Formula & System & Theory & Remark & on-site force constant of Cl along the softest direction [eV/Å²] & Middle eigenvalue of the on-site force-constant matrix of Cl [eV/Å²] & Largest eigenvalue of the on-site force-constant matrix of Cl [eV/Å²] \\
\hline
GaSb (gallium antimonide) & chlorine substitutional on antimony, net charge +2 e & r²SCAN & rough, as an atom is too loosely held to be harmonic & 0.9 & 1.3 & 1.5 \\